First-principles data

[r2SCAN] low-density non-crystalline InGaZnO4 (mass density 5.53 g/cm³), O atom (bonded to 2 In and 1 Ga; 3.53 Å from the defect) at interstitial H (charge +1; as a hydroxyl; nearest metals In at 2.6 Å, Zn at 2.7 Å, In at 2.8 Å, Ga at 3.0 Å and In at 3.1 Å) (remark: such values missed their lab check; a learned potential made the glass): nuclear quadrupole coupling constant C_Q of ¹⁷O = 5.62 MHz, EFG asymmetry parameter η = 0.25